Simulation summary

When a 5-layer stack of WSe2 in AbA BcB AbA BcB CbC stacking (atomic planes listed from the bottom, A/B/C for anions and a/b/c for cations) is calculated with LDA (remark: not checked against measurements), the lattice constant (fixed at the lone layer's) is 3.252 Å, the electrostatic potential step (vacuum above minus below) is -66.4 mV and the out-of-plane 2D polarization (positive upward) is -0.588 pC/m.

When Cu on Zn's site next to interstitial H in wurtzite ZnO in P63mc (charge +1, spin 1/2, about Cs symmetry, nucleus: O with 1 Cu at 1.84 Å and 3 Zn at 1.98 to 2.02 Å, 1.84 Å from the atom with the most spin, mean of 2 alike) is calculated with HSE, the principal ¹⁷O hyperfine value (smallest in size) is -1.03 MHz, the principal ¹⁷O hyperfine value (middle in size) is -1.30 MHz, the principal ¹⁷O hyperfine value (largest in size) is -42.4 MHz and the core-polarization part of the isotropic ¹⁷O hyperfine coupling is 11.0 MHz.

When an O atom (bonded to 4 In; 3.06 Å from the defect) at interstitial H (charge +1; as a hydroxyl; nearest metals In at 2.5 Å, In at 2.6 Å, In at 2.7 Å, In at 2.8 Å and In at 3.0 Å) in amorphous In2O3 is calculated with r²SCAN (remark: not checked against measurements; a learned potential made the glass; without the cell's charged background, about 0.2 eV higher per unit of positive charge; with the core hole its sign may differ), the initial-state O 1s binding-energy shift (relative to its element's mean in the defect-free film) is 0.05 eV and the initial-state O 1s binding-energy shift (relative to the same atom without the defect) is -0.03 eV.

We ran transition-state theory on HSE06-D3(BJ)//r²SCAN+rVV10 on tetrakis(tert-butoxo)hafnium adsorbed on amorphous HfO₂ surface with an OH density of 6.7 nm⁻² (surface cell area 2.39 nm², p = 10 Pa) (remark: not checked against measurements; one patch of a glass that a learned potential made) and found that its log10 of the equilibrium fractional coverage by the intact molecule, ignoring reactions (250 °C) is 0.0.

When the gas-phase reaction Sr(iPr-amd)2 + H2O → Sr(OH)(iPr-amd) + HiPr-amd (iPr-amd: N,N'-diisopropylacetamidinato) is calculated with PBE0-D3(BJ), the magnitude of the transition state's imaginary frequency is 722 cm-1, the O-H distance in the transition state (breaking bond) is 1.185 Å, the Sr-N distance in the transition state (breaking bond) is 2.828 Å, the N-H distance in the transition state (forming bond) is 1.314 Å and the Sr-O distance in the transition state (forming bond) is 2.402 Å.

We ran scalar-relativistic MP2 on a two-atom system of uncharged Kr and Pt in free space (most stable electronic state found within the spin-unrestricted approach) (remark: unlike r2SCAN's) and found that its net number of unpaired spins (2.6 Å apart) is 0.00.

When the aqueous equilibrium [FeCl(H2O)5]⁺ + Cl⁻ ⇌ [FeCl2(H2O)4] + H2O is calculated with PBE0-D3(BJ)/SMD//B3LYP-D4 with no outer waters (remark: the same calculation in ωB97M-V/SMD missed its lab check; the method's mean absolute error on like measurements is 8.8 log units), the log10 of the binding constant at 25 °C is 5.7.

We ran RPBE//rev-vdW-DF2 on the reaction Ir(cyclo[CCH2CH2CHCHCH2CH2CH])(Cp)* → Ir(Cp)* + cyclo[CCH2CH2CHCHCH2CH2CH]* on Ir(111) (remark: no saddle was found on the path) and found that its energy of the proposed path's top above the adsorbed reactant is 1.25 eV.

When BaAl2Si2 in Cmcm (r2SCAN structure, axes a < c < b) is calculated with HSE06 + Boltzmann transport with a constant mean free path (remark: the same calculation in r2SCAN missed its lab check), the apparent carrier density from the size of the mean Hall coefficient at 295 K is 0.572 ×10²² cm⁻³ and the Hall mobility at 295 K per nm of mean free path is 1.75 cm²/(V s).

When aqueous germanium–germanium bond oxidation in the GeH(GeH₃)₂–GeH₃ cluster model of Ge with peracetic acid as the oxidant (oxidation by a one-step mechanism, 1 mol dm⁻³ etchant, 3 explicit water molecules added) is calculated with LC-ωPBE-D3(BJ)/SMD//B3LYP-D4 (remark: this method missed its lab check; B3LYP-D4 and ωB97M-V disagree, so the saddle may be misplaced; ωB97M-V's barriers for Ge and SiGe are far above those from measured etch rates), the Gibbs energy barrier at 25 °C (largest rise from the reactants or any minimum reached first) is 175.9 kJ/mol and the log10 of the Eyring rate per bond in s⁻¹ (25 °C, 1 mol/L of etchant) is -18.0.

We ran RPBE//rev-vdW-DF2 on the reaction SiH3SiHSiH3* → SiH3SiH* + SiH3* on Si-terminated MnP-type RhSi(011) (axes b < a < c) (remark: an adsorbate has partly split) and found that its activation barrier from the adsorbed reactant is 0.40 eV.

When a complex of a Zn dopant on an Al site and H at an interstitial site in wurtzite AlN (charge 0, atom: Zn with 1 H at 1.78 Å and 4 N at 1.94 to 2.43 Å, part of the defect) is calculated with HSE06 ΔSCF on r²SCAN geometries (remark: such values missed their lab check, which had only other elements), the core-level Zn 2p binding-energy shift (relative to Zn on Al's site at charge -1) is 1.36 eV.

We ran B2GP-PLYP-D3(BJ)//ωB97X-D3(BJ) on the gas-phase dissociative electron attachment e⁻ + Sn(allyl)2 → Sn(allyl)⁻ (rearranged) + allyl (remark: not checked against measurements) and found that its thermochemical threshold energy at 0 K is 1.18 eV.

We ran ωB97X-D3(BJ) on gaseous SiF3(StBu)⁺ (doublet, cation of: (tert-butanethiolato)trifluorosilane) and found that its Hirshfeld charge on the Si atom is 0.66 e, its Hirshfeld charge on each F atom is -0.13 e, its Hirshfeld charge on the tert-butanethiolato ligand is 0.74 e, its Hirshfeld spin population on the Si atom is 0.04, its Hirshfeld spin population on each F atom is 0.01 and its Hirshfeld spin population on the tert-butanethiolato ligand is 0.94.

When the gas-phase reaction Pd(hfac)2 + HF → PdF(hfac) + Hhfac (hfac: hexafluoroacetylacetonato) is calculated with r²SCAN-D4//PBE0-D3(BJ) (remark: not checked against measurements; the saddle lies below the separated products; the barrier from the reactants' complex may be much higher), the activation enthalpy at 298 K (one step, from separated reactants) is 61.7 kJ/mol.

When the reaction Al-O + H2O → Al-OH + H-O of one molecule with one Al-O bond in vitreous Al₂SiO₅ (for one representative 1.81 Å Al–O bond, attacked Al coordinated by 4 O, leaving O by 3 Al, at 110° and 115° to the breaking bond) is calculated with r²SCAN+rVV10 (remark: this method missed its lab check on reaction energies; a learned potential made the glass; other bonds change too; the search is unsure in glasses with a metal; the attacked bond doesn't fully break), the reaction energy (from the free gas and the empty glass, negative if favourable) is -0.04 eV.

We ran r²SCAN+rVV10 on the reaction Zr-O + H2O → Zr-OH + H-O of one molecule with one Zr-O bond in amorphous ZrSiO4 (at one 2.02 Å bond picked for a low product, with the attacked Zr bonded to 6 O, and the leaving O to 3 Zr at angles of 92° and 159° to the bond) (remark: barely checked against measurements; a learned potential made the glass; other bonds change too; probably about 0.2 eV too low, to judge by coupled cluster on molecules; the search is unsure in glasses with a metal; includes the molecule's move from another atom, where it may react more easily; the attacked bond doesn't fully break; a higher saddle may lie on the way) and found that its activation barrier (from the molecule's lowest state beside the bond) is 1.84 eV.

When AlCl₃ on clean Nb(110) (coverage 0.81 × 10¹⁴ cm⁻², molecular state) is calculated with rev-vdW-DF2 (remark: the same calculation in r2SCAN+rVV10 missed its lab check; at best metastable, as a reacted form is lower in r2SCAN+rVV10), the adsorption energy (against half a free Al2Cl6 molecule) is -1.78 eV.

We ran DLPNO-CCSD(T)/CBS//B3LYP-D4 plus ωB97M-V/SMD solvation with no outer waters on the aqueous equilibrium [WO3(OH)]⁻ + C2H4O2 + H2O ⇌ [WO2(C2H3O2)(OH)2(H2O)]⁻ (ligand, in any protonation state: acetate) (remark: not checked against measurements, and ωB97M-V/SMD's mean absolute error on binding constants is 8.1 log units) and found that its log10 of the equilibrium constant at 25 °C is -2.6.

When the reaction TiCl₄* + SiH₃* → TiCl₃* + SiH₃Cl* on the Si-terminated C54-TiSi₂(111) surface is calculated with optB88-vdW//rev-vdW-DF2 (remark: the same calculation in rev-vdW-DF2 missed its lab check; further bonds break past the saddle), the activation barrier from the separately adsorbed reactants is 0.43 eV.

When the bimolecular gas-phase abstraction step CH₃ + HfF₄ → CH₃F + HfF₃ is calculated with ωB97X-D3(BJ), the activation entropy at 298 K and 1 bar (from separated reactants, doublet path) is -103.4 J/(mol K) and the zero-point contribution to the activation enthalpy (from separated reactants, doublet path) is 13.4 kJ/mol.

When a single interstitial Mo atom in a-Zn₂SiO₄ (charge +4, Fermi level at the gap centre, ⟨lowest-energy site⟩ averaged over the simulation cells) is calculated with PBEsol on r²SCAN geometries (remark: not checked against measurements; a learned potential made the glass), the solution energy (against bulk Mo) is 0.63 eV and the solution energy (against a free Mo atom) is -6.48 eV.

We ran ωB97M-V//ωB97X-D3(BJ) on gaseous Ir(MeCp)(chd) (name: (1,3-cyclohexadiene)(methylcyclopentadienyl)iridium) (remark: not checked against measurements) and found that its vertical ionization energy is 7.17 eV and its adiabatic ionization energy is 6.64 eV.

When SiH₃I(ads) → SiH₃(ads) + I(ads) on the Cu(111) surface is calculated with r²SCAN+rVV10//rev-vdW-DF2 (remark: not checked against measurements), the reaction energy (each species adsorbed separately) is -1.03 eV.

When an O atom (neighbours Ga at 1.80 Å (which has 4 O), Zn at 1.94 Å (4 O), In at 2.12 Å (5 O); 2.45 Å from the defect) at interstitial H (charge -1; as H on metal; nearest metals Ga at 1.6 Å, Ga at 2.1 Å, Ga at 3.1 Å, In at 3.2 Å and In at 3.2 Å) in amorphous mixed oxide of indium, gallium and zinc in the atomic proportions 3:1:1 is calculated with r²SCAN ΔSCF (remark: not checked against measurements; a learned potential made the glass; usually not the lowest form at this charge; without the cell's charged background, about 0.2 eV higher per unit of positive charge), the core-level O 1s binding-energy shift (relative to its element's mean in the defect-free film) is -0.44 eV.

We ran r²SCAN+rVV10 on adjacent S vacancies in the same plane of free-standing monolayer 1T-PtS₂ (remark: such values missed their lab check) and found that its transition level above valence band (+1/0) is 0.34 eV, its transition level below conduction band (+1/0) is 1.73 eV, its transition level relative to the vacuum level (+1/0) is -6.34 eV, its transition level above valence band (0/-1) is 1.86 eV, its transition level below conduction band (0/-1) is 0.21 eV and its transition level relative to the vacuum level (0/-1) is -4.82 eV.

We ran LAK ΔSCF on r²SCAN geometries on an O atom (neighbours Ga at 1.85 Å (which has 4 O), Ga at 1.86 Å (4 O), Ga at 1.97 Å (5 O)) in amorphous mixed oxide of indium, gallium and zinc in the atomic proportions 1:4:1 (quenched structure 2, no defects) (remark: not checked against measurements; a learned potential made the glass) and found that its core-level O 1s binding-energy shift (relative to its element's mean in the defect-free film) is 0.18 eV.

When a two-atom system of uncharged Ar and Ru in free space (most stable electronic state found within the spin-unrestricted approach) is calculated with scalar-relativistic r²SCAN, the net number of unpaired spins (0.25 Å apart) is 2, the net number of unpaired spins (0.3 Å apart) is 4, the net number of unpaired spins (0.4 Å apart) is 2, the net number of unpaired spins (0.45 Å apart) is 0.00, the net number of unpaired spins (0.5 Å apart) is 0.00 and the net number of unpaired spins (0.6 Å apart) is 0.00.

We ran r²SCAN+rVV10 on Cl₂/Cu₂O(111), clean surface (coverage 0.81 per nm², reacted: split into 2 × Cl (on Cu), 1 Cl-Cl bond opened) (remark: the gap nearly closes, so it's sensitive to the cell and method; distant slab atoms move, so it may depend on the cell's size; the surface is metastable, as it has a lower form) and found that its nonlocal dispersion term of the adsorption energy is -0.21 eV.

When the gas-phase dissociative electron attachment e⁻ + Hacnac → CH3NHC(CH3)CHCO⁻ + CH3 (parent molecule: 4-methylamino-3-penten-2-one) is calculated with PBE0-D3(BJ)//ωB97X-D3(BJ) (remark: not checked against measurements; a ground state's spin is unsure), the thermochemical threshold energy at 0 K is 3.75 eV.

We ran r²SCAN on Ru(hcp)(0001) / TaN(NaCl-type)(111), 7 atomic planes, Ta-terminated / Ru(hcp)(0001) (bottom-to-top order, 4:3:4 commensurate interface supercell (surface cells per layer), max. strain 0.3%, layer-to-layer twist of close-packed rows 30°, then 30°) (remark: an idealized interface) and found that its net Bader charge per area of the lower Ru is -5.9 e/nm², its net Bader charge per area of the TaN is 11.7 e/nm² and its net Bader charge per area of the upper Ru is -5.8 e/nm².

When a vanadium dopant on a Ga site in InGaZnO₄ in P2/m (Ga and Zn ordered in rows, charge +1, spin 1/2, about Cs symmetry, nucleus: O with 1 V at 1.92 Å and 3 In at 2.21 to 2.29 Å, 1.92 Å from the atom with the most spin) is calculated with r²SCAN on HSE06 geometries (remark: in a test radical the isotropic part was over 25% off the all-electron value), the isotropic ¹⁷O hyperfine coupling a is -0.91 MHz and the axial ¹⁷O hyperfine coupling b (A∥ = a + 2b) is -4.14 MHz.